Computed values

Crystal	Symmetry	Case	Functional	Remark	Result
(01-12)-oriented ZnNi₄O₈ surface	R-3m, #166	O termination above Ni₂O₂	DFT-r2SCAN	-	work function φ 6.5 eV
AgMnO4	P21/c	interstitial O, in equilibrium with the phases into which the crystal would decompose	r2SCAN with HSE06 band edges	-	formation energy (EF = Eg/2) 1.54 eV
AgInₓRh₁₋ₓO₂ (x = 0.233)	R-3m, #166	disordered solid solution	DFT-r2SCAN	-	mixing enthalpy ΔH_mix 4.6 meV per atom; enthalpic interaction parameter 0.104 eV per shared site; calculated density 7.74 g/cm^3; unit-cell volume increase over the Vegard value -0.2 %
yttrium pentaphosphate (YP₅O₁₄)	C2/c, #15	Y-site vacancy, site 4e at 0 0.47 0.25	DFT-HSE06	further charges may be stable	(2-/3-) defect level above the top of the valence band 3.07 eV; (2-/3-) defect level below the bottom of the conduction band 4.42 eV
hafnium dioxide (HfO₂)	Pca2₁, #29	complex of H in an interstitial position and an O-site vacancy	DFT-HSE06	the atom fills the vacancy	association energy (V(O)× + Hᵢ• ⇌ (V(O)-Hᵢ)•, positive means attraction) 2.70 eV
CuₓAg₁₋ₓGaS₂ (x = 0.75)	I-42d, #122	disordered solid solution	DFT-HSE06	-	calculated band-gap energy (incl. SOC) 2.08 eV; calculated band gap bowing parameter 0.45 eV
Cu2Cd0.25Mn0.75SnS4	I-42m	random alloy	DFT-r2SCAN	-	average sphere-integrated spin moment magnitude per Mn atom 4.16 μB
wurtzite zinc(II) oxide	P6₃mc, #186	complex of a Zn-site vacancy and a substitutional S impurity at the O site	PBE0	S_O–v_Zn can rearrange into a lower defect	(+/0) defect level above the top of the valence band 1.42 eV; (0/2-) defect level above the top of the valence band 2.05 eV